AgCuAl4 (Cmme) by EAM (force field) (remark: doubtful: it relaxed to a cell whose proportions differ from the given one's by over 8%) → highest zone-center phonon frequency of the computed cell 308.5 cm-1